Calculated properties

AlN (P63mc), recoiling N atom, wurtzite structure, bonded to 4 Al, 192-atom cell at 0 K, kicked about 3° off the line of one of its bonds, towards that neighbour, 3° from pointing at a bonded neighbour, 71° from the c axis, on a line that passes 0.1 Å from the Al atom 1.9 Å ahead, one trajectory after a recoil of 39.1 eV by r²SCAN molecular dynamics => PKA kinetic energy at t = 26.35 fs 6.38 eV, PKA kinetic energy at t = 40.26 fs 0.23 eV, PKA kinetic energy at t = 58.84 fs 2.42 eV, PKA kinetic energy at t = 87.05 fs 0.68 eV, PKA kinetic energy at t = 132.45 fs 0.13 eV, PKA kinetic energy at t = 194.77 fs 0.13 eV
Si (Fd-3m), recoiling Si atom, bonded to 4 Si, 144-atom cell at 0 K, kicked about 3° off [111], 3° from pointing at a bonded neighbour, on a line that passes 0.1 Å from the Si atom 2.4 Å ahead, one trajectory after a recoil of 13.1 eV by r²SCAN molecular dynamics => PKA kinetic energy at t = 3.58 fs 12.01 eV, PKA kinetic energy at t = 4.82 fs 10.97 eV, PKA kinetic energy at t = 7.51 fs 7.35 eV, PKA kinetic energy at t = 11.07 fs 2.04 eV, PKA kinetic energy at t = 16.54 fs 0.09 eV, PKA kinetic energy at t = 25.19 fs 0.67 eV
SiO2, recoiling Si atom, α-quartz structure, bonded to 4 O, 180-atom cell at 0 K, kicked along [-0.76 1 -0.24 0.7], 9° from pointing at a bonded neighbour, on a line that passes 0.2 Å from the O atom 1.6 Å ahead, one trajectory after a recoil of 29.7 eV by r²SCAN molecular dynamics => PKA kinetic energy at t = 3.94 fs 15.61 eV, PKA kinetic energy at t = 5.61 fs 5.89 eV, PKA kinetic energy at t = 7.4 fs 2.06 eV, PKA kinetic energy at t = 11.41 fs 0.93 eV, PKA kinetic energy at t = 16.92 fs 0.76 eV, PKA kinetic energy at t = 24.98 fs 0.19 eV
Si3N4, primary N recoil, one simulation in a 182-atom β-Si3N4 cell at 0 K, 20.6 eV transferred to an atom outside the threefold axes with 3 bonds to Si, momentum directed along [-0.17 0.03 0.14 1], 56° from the direction of a bonded neighbour, Si atom at forward distance 1.0 Å and lateral offset 1.4 Å by r²SCAN molecular dynamics => PKA kinetic energy at t = 26.14 fs 5.22 eV, PKA kinetic energy at t = 39.57 fs 2.74 eV, PKA kinetic energy at t = 59.74 fs 0.25 eV, PKA kinetic energy at t = 87.72 fs 0.28 eV, PKA kinetic energy at t = 129.63 fs 0.18 eV, PKA kinetic energy at t = 195.42 fs 0.06 eV
ordered Si0.5Ge0.5 (No. 216), primary Si recoil, primary knock-on atom with 4 bonds to Ge, given 20.6 eV of kinetic energy along [-1 -0.72 0.65], 11° from head-on with a bonded neighbor, aimed 0.5 Å wide of the Ge atom 2.4 Å ahead, one 144-atom simulation at 0 K by r²SCAN molecular dynamics => PKA kinetic energy at t = 3.82 fs 18.64 eV, PKA kinetic energy at t = 4.81 fs 17.20 eV, PKA kinetic energy at t = 8.17 fs 8.86 eV, PKA kinetic energy at t = 11.24 fs 2.08 eV, PKA kinetic energy at t = 16.81 fs 4.82 eV, PKA kinetic energy at t = 26.01 fs 4.36 eV